First-principles data

HSE06 on r2SCAN geometries run on low-density a-InGaZnO₄ (ρ = 5.53 g/cm³), In atom (bonded to 5 O at 2.00 to 2.61 Å), pristine, quenched model 3 (remark: such values missed their lab check, which had only other elements; a learned potential made the glass; the sign means little, as η is near 1) finished: quadrupole coupling C_Q of ¹¹⁵In = 392 MHz
a collision-limit estimate on PBE0-D3(BJ) run on gas-phase reaction Ag(guan) → Ag + guan, guan: N,N'-diisopropyl-2-dimethylamidoguanidinato (remark: not checked against measurements) finished: log10 of an upper bound on the high-pressure rate constant in s⁻¹ (200 °C) = -2.5, log10 of an upper bound on the high-pressure rate constant in s⁻¹ (300 °C) = 0.9, log10 of an upper bound on the high-pressure rate constant in s⁻¹ (400 °C) = 3.2
PBE0-D3(BJ)//ωB97X-D3(BJ) run on gas-phase dissociation Mo(NtBu)2H2 → Mo(NtBu)H2 + NtBu (remark: not checked against measurements; the double hybrid and the other functionals disagree) finished: bond dissociation energy at 0 K = 4.91 eV
DD-r2SCAN run on monoclinic zirconia, Te_O defect, at the O site with 3 Zr neighbors (average distance 2.09 Å), spin moment 1 μB in the +1 charge state and 0 μB in the 0 charge state (remark: it has rearranged away from the named sites; one charge is never the lowest (negative U); the host also self-traps holes; such barriers missed their lab check, and real ones can be far lower) finished: Marcus capture barrier (hole capture at charge 0) = 0.88 eV
rev-vdW-DF2//r2SCAN+rVV10 run on clean (001) surface of C54-TiSi₂, reaction RuCpEt(CO)2 → C9H9O2Ru* + H* (by C-H scission; RuCpEt(CO)2 = dicarbonyl(cyclopentadienyl)(ethyl)ruthenium), cell footprint 1.57 nm² (remark: r2SCAN+rVV10 missed its lab check on barriers; the slab has a lower form) finished: transition-state energy (relative to the separated reactants) = -1.84 eV
optB88-vdW//r2SCAN+rVV10 run on a-WO₃ surface (4.1 OH nm⁻²) representing the native oxide of tungsten, MoCl5 adsorbed on a full inhibitor layer of butanethiol (bound by BuSH + OH* → C4H9S* + H2O; 4.1 per nm²), less one molecule per cell,, cell footprint 1.46 nm² (remark: not checked against measurements; includes a rearrangement of the surface; one patch of a glass that a learned potential made) finished: molecular adsorption energy (negative if bound) = -1.55 eV
PBEsol ΔSCF on r2SCAN+rVV10 geometries run on gaseous silicon tetrachloride (SiCl4), Cl atom (bonded to Si; one of 4 alike), molecule in vacuo finished: core-level Cl 2p3/2 binding energy (from the vacuum level, calibrated to one measured line) = 206.69 eV, core-level Cl 2p3/2 binding-energy shift (relative to Cl bonded to H in gaseous HCl) = -0.70 eV
DFT (r2SCAN) run on In-Ga-Zn oxide (amorphous, 1:1:2 metal atomic ratio), O atom (bonded to 1 In, 1 Ga and 2 Zn; 3.83 Å from the defect) at interstitial H (charge +1; as a hydroxyl; nearest metals Zn at 2.3 Å, Ga at 2.4 Å, Ga at 2.7 Å, Zn at 2.9 Å and Zn at 3.1 Å) (remark: not checked against measurements; a learned potential made the glass; includes a lasting rearrangement of the glass; without the cell's charged background, about 0.2 eV higher per unit of positive charge; with the core hole its sign may differ) finished: initial-state O 1s binding-energy shift (relative to its element's mean in the defect-free film) = -0.59 eV, initial-state O 1s binding-energy shift (relative to the same atom without the defect) = -0.07 eV
rev-vdW-DF2//r2SCAN+rVV10 run on Si(100)-(2×1), with one H on each dimer atom, after adsorbing 5.1 HCl per nm², removal of one surface atom as SiCl2(g), 1.18 nm² cell (remark: not checked against measurements; a rebuilt layer, which a real surface needn't reach; an upper bound) finished: removal energy (at the easiest site found, with any ligands taken from the surface) = 1.67 eV
r2SCAN+rVV10 run on freestanding HfO₂ membrane with (011) faces and 12 cation layers, derived from the polar oIII polymorph (Pca2_1), polarization along the c axis, (1×2) surface cell, 1 O²⁻ added to the positive side and 1 removed from the negative side per 74 Å² (remark: not checked against measurements; the k-mesh can miss a band edge) finished: ionisation energy (polarization's positive face) = 5.78 eV, ionisation energy (polarization's negative face) = 5.80 eV, electron affinity (polarization's positive face) = 2.21 eV, electron affinity (polarization's negative face) = 2.22 eV, computed band gap (counting any surface states) = 3.6 eV
PBE0-D3(BJ)/SMD//B3LYP-D4 with 12 explicit outer waters run on the aqueous half-reaction [TeO2(OH)4]²⁻ + 2 H⁺ + 2 e⁻ ⇌ [TeO2(OH)2]²⁻ + 2 H2O (remark: the method's mean absolute error on like measurements is 0.19 V) finished: standard reduction potential vs SHE = 0.96 V
DFT (r2SCAN) run on In-Zn-O in the amorphous phase (In:Zn at. ratio 1:3), O atom (bonded to 4 Zn; 3.83 Å from the defect) at interstitial H (charge -1; as H on metal; nearest metals Zn at 1.7 Å, Zn at 1.7 Å, Zn at 2.6 Å, Zn at 2.6 Å and Zn at 2.7 Å) (remark: not checked against measurements; a learned potential made the glass; usually not the lowest form at this charge; without the cell's charged background, about 0.2 eV higher per unit of positive charge; with the core hole its sign may differ) finished: initial-state O 1s binding-energy shift (relative to its element's mean in the defect-free film) = 0.38 eV, initial-state O 1s binding-energy shift (relative to the same atom without the defect) = -0.04 eV
ωB97M-V//ωB97X-D3(BJ) run on formation of BBrI⁺ by gas-phase elimination of atomic I from the rearranged molecular ion BBrI₂⁺ (remark: not checked against measurements) finished: dissociation energy at 0 K = 0.89 eV
BEEF-vdW on rev-vdW-DF2 geometries run on TiO₂(101) (anatase, clean surface), ordered monolayer of the sulfonic acid C6H6O3S (R-SO3H → RSO3* + H*, R = phenyl, H* on a surface anion), grafting density 2.58 molecules/nm², 1 per simulation cell (remark: not checked against measurements) finished: reaction energy per molecule (from the uncoated surface and the gas, negative if favourable) = -1.51 eV
r2SCAN+rVV10//rev-vdW-DF2 run on CH₂C(CH)OH_ads on iridium (111) (remark: the same calculation in rev-vdW-DF2 missed its lab check) finished: formation energy (against CH4(g), H2O(g) and H2(g)) = 2.63 eV
B2GP-PLYP-D3(BJ)//ωB97X-D3(BJ) run on dissociative ionization of gas-phase TiClBr₂ by electron impact to give TiClBr⁺ + Br + 2e⁻ (remark: not checked against measurements) finished: thermochemical threshold energy at 0 K = 11.85 eV
r2SCAN+rVV10 run on β-Si3N4(0001) with 6.0 NH2 and 6.0 NH per nm², reaction N-H* + SiHCl3 → N-SiHCl2* + HCl (first ligand exchange), 1.50 nm² cell (remark: this method missed its lab check on barriers; a lower path may exist) finished: transition-state energy (relative to the separated reactants) = -0.25 eV, reverse barrier (from the adsorbed products) = 0.55 eV
ωB97M-V//r2SCAN+rVV10 run on bare bixbyite In₂O₃(111) surface, reaction In* + AlCl3(g) → [1 Al in In's place]* + InCl3(g) at a top In atom (originally bonded to 5 O), simulation cell with a 1.78 nm² cross-section parallel to the surface (remark: not checked against measurements) finished: reaction energy of the conversion = -0.85 eV
ωB97M-V//ωB97X-D3(BJ) run on GaCl₂(NH₂) → GaCl(NH₂) + Cl (gas phase) (remark: not checked against measurements) finished: bond dissociation energy at 0 K = 4.35 eV
vdW-DF2 run on WF6 adsorbed on bare RuAl(110), coverage 1.00 per nm², intact (remark: the same calculation in r2SCAN+rVV10 missed its lab check; partly dissociated, with a bond stretched by over 18%; at best metastable, as a reacted form is lower in r2SCAN+rVV10) finished: adsorption energy (negative if bound) = -1.29 eV
DFT-LDA run on anatase TiO2 with 1 Sn for Ti in 16 formula units, stress-free, space group P-4m2, the ideal anatase cell's axes a ≤ b (remark: the same calculation in r2SCAN+rVV10 missed its lab check) finished: soft-mode frequency along a = 243 cm-1, soft-mode frequency along b = 243 cm-1, soft-mode frequency along c = 334 cm-1, soft-mode share of the ionic permittivity along a = 0.60, soft-mode share of the ionic permittivity along b = 0.60, soft-mode share of the ionic permittivity along c = 0.66
DFT (r2SCAN) run on α-alumina in R3̄c, no. 167, Oᵢ defect, ground-state configuration in each charge state (remark: not checked against measurements) finished: lowest principal value of the elastic dipole (positive if it expands the crystal) (charge -2, Fermi level at the valence band top) = 2.1 eV, middle principal value of the elastic dipole (positive if it expands the crystal) (charge -2, Fermi level at the valence band top) = 26.6 eV, highest principal value of the elastic dipole (positive if it expands the crystal) (charge -2, Fermi level at the valence band top) = 28.6 eV
DFT (r2SCAN) run on ruthenium, Pd_Ru defect (remark: the same calculation in PBEsol missed its lab check) finished: relaxation volume = 1.1 Å³, slope of the formation energy with tensile biaxial strain in the (001) plane = -23 meV/%, slope of the formation energy with tensile strain under uniaxial stress along [100] = -9 meV/%
ωB97M-V/SMD//B3LYP-D4 run on the first transition state in the aqueous cleavage of the Si-F bond of Si(SiH3)3-F (a cluster model of silicon after a halogen's etch) by OH⁻, 4 further explicit waters, etchant at 1 mol/L, associative path; at this point: Si-O forms and H transfer finished: Si-F Wiberg bond order (bond to the leaving group) = 0.51, intrinsic atomic orbital charge on the central Si = 0.55 e, intrinsic atomic orbital charge on the leaving F = -0.64 e, Si-O Wiberg bond order (forming bond) = 0.16
DFT (r2SCAN) run on In-Ga-Zn oxide (amorphous, 3:1:2 metal atomic ratio), Zn atom (bonded to 4 O; 3.31 Å from the defect) at interstitial H (charge -1; as a hydroxyl; nearest metals Ga at 2.4 Å, In at 2.6 Å, In at 2.7 Å, Zn at 3.3 Å and In at 3.6 Å) (remark: such values missed their lab check; a learned potential made the glass; it may ionize in a larger cell; metals trap two of the electrons, and in HSE06 such forms are almost never as stable as charge +1) finished: quadrupole coupling C_Q of ⁶⁷Zn = -29.7 MHz, field-gradient asymmetry η = 0.76
r2SCAN+rVV10 run on amorphous SiO₂ with 4.1×10¹⁴ OH/cm², reaction O-[C5H13O2Si]* + MoO2Cl2 → O-MoOCl2(O[C5H13O2Si])* at a full inhibitor layer of trimethoxy(propyl)silane (bound by Si(nPr)(OMe)3 + H* → SiC5H13O2* + CH4O; 2.8 per nm²), cell footprint 1.45 nm² (remark: one patch of a glass that a learned potential made; the slab has a lower form) finished: reacting Si-O distance at the transition state (shorter of two) = 1.84 Å, reacting Si-O distance at the transition state (longer of two) = 2.09 Å, reacting Mo-O distance at the transition state = 2.06 Å
PBEsol (partly with r2SCAN force constants) + T-matrix and Boltzmann transport run on beta-Ga2O3 in C2/m, In on Ga's site, octahedral Ga site, neutral, averaged over directions (remark: the same calculation in r2SCAN missed its lab check) finished: lattice thermal conductivity at 300 K (1e17 defects/cm³) = 17.0 W/(m K), lattice thermal conductivity at 300 K (1e18 defects/cm³) = 16.9 W/(m K), lattice thermal conductivity at 300 K (1e19 defects/cm³) = 16.8 W/(m K), lattice thermal conductivity at 300 K (1e20 defects/cm³) = 15.4 W/(m K), lattice thermal conductivity at 300 K (1e21 defects/cm³) = 10.7 W/(m K)
r2SCAN-D4/SMD//B3LYP-D4 run on H₃PO₄-assisted hydrolysis of the Si–Ge bond in the SiGe cluster model SiH₂(GeH₃)-GeH₃ in aqueous solution, 3 more waters included explicitly, 1 mol dm⁻³ etchant, proceeds directly with no adduct (remark: this method missed its lab check; a structure keeps a stray imaginary mode) finished: Gibbs energy of the intermediate relative to the separated reactants (with the bond broken and a new group on the center, 25 °C) = 118.3 kJ/mol
DFT (r2SCAN) run on N on O's site in amorphous In-Ga-Zn oxide (In:Ga:Zn = 1:4:1), charge +1, as N bonded to an O, with O bonded to Ga at 1.96 Å, In at 2.35 Å, and N bonded to Ga at 1.95 Å, Zn at 1.98 Å, Ga at 1.98 Å (remark: a learned potential made the glass) finished: O-N bond length = 1.542 Å, highest harmonic wavenumber of the defect's atoms, with the host held = 740 cm-1, Bader charge of that O = -0.86 e, Bader charge of that N = -0.92 e
RPBE-D3//r2SCAN+rVV10 run on XeF₂ adsorbed on monolayer MoS₂ (freestanding), molecular adsorption, coverage 0.72 nm⁻² (remark: not checked against measurements) finished: adsorption energy (negative if bound) = -0.25 eV
RPBE//rev-vdW-DF2 run on SiI₂N(C(CH₃)(NCH₃))(CH₃)* → Me-amd* + SiI₂* on the Co/Si-terminated CoSi(100) surface, Me-amd: N,N'-dimethylacetamidinate (remark: further bonds break past the saddle) finished: activation barrier from the adsorbed reactant = 0.10 eV
r2SCAN+rVV10 run on initially bare CoSi2(111), ending in a Si-Co-Si trilayer, after adsorbing 3.6 H per nm², removal of one surface atom as SiH4(g), simulation cell with a 1.10 nm² cross-section parallel to the surface (remark: not checked against measurements; an upper bound) finished: removal energy (at the easiest site found, with any ligands taken from the surface) = 4.70 eV